crystal & space group & system & method & lattice constant a [Å] & lattice constant c [Å] & mean distance from the doped site to its 6 nearest neighbours [Å] & change in volume per atom [%] \\
\hline
ScAs (scandium monoarsenide) & P63/mmc, No. 194 & point defect Hf_Sc, 1/16 substitution & r²SCAN & 3.862 & 12.90 & 2.728 & -0.449 \\